First-principles data

compound  case  method  remark  quadrupole coupling C_Q of ¹⁷O [MHz]
amorphous form of InGaZnO4  O atom (bonded to 3 In and 1 Ga at 2.02 to 2.29 Å), pristine structure from quench run 4  LAK on r2SCAN geometries  such values missed their lab check; a learned potential made the glass  -1.18
amorphous In-Ga-Zn oxide (In:Ga:Zn = 2:1:2)  O atom (bonded to 1 In, 1 Ga and 1 Zn; to 2 In, 1 Ga and 1 Zn without the defect; 2.57 Å from the defect) at an O vacancy holding one H (charge -1; as H on metal; the missing O was bonded to 1 In, 1 Ga and 1 Zn; nearest metals Ga at 1.8 Å, Zn at 2.0 Å, In at 2.5 Å, Zn at 3.0 Å and Zn at 3.3 Å)  LAK on r2SCAN geometries  such values missed their lab check; a learned potential made the glass; it may ionize in a larger cell; metals trap two of the electrons, and in HSE06 such forms are almost never as stable as charge +1; includes a lasting rearrangement of the glass  4.58